Crystal; System; Functional; Remark; Minimum C–H bond length [Å]; Largest bond length d(C–H) [Å]; Interatomic distance between bonded C and N atoms [Å]; Height along the surface normal, measured from the adsorbate-free slab's topmost heavy atom [Å]
α-cristobalite SiO₂(101) with 4.9 Q³ silanols/nm²; "C atom (in C6H19GaHfN3O2; bonded to 3 H and N; one of 6 alike) of the adsorbed product of the step Ga-O-H* + Hf(NMe2)4 → Ga-O-Hf(NMe2)3* + HNMe2 (earlier: GaMe3 binds at O-H and loses Me as CH4, then H2O replaces the grafted group's Me with OH, releasing CH4 (twice)), surface coverage 0.61 nm⁻²"; r2SCAN+rVV10; the product may have lower forms; 1.09; 1.10; 1.45; 5.8